Simulation summary

Eu-doped monoclinic HfO2 (P21/c) with Eu on 6.25% of cation sites and charge-compensating vacancies on 1.56% of O sites, relaxed lattice parameters and positions (zero stress), one Hf30Eu2O63 SQS, no configurational averaging / r²SCAN (remark: not checked against measurements) / orientationally averaged ε_∞: 4.49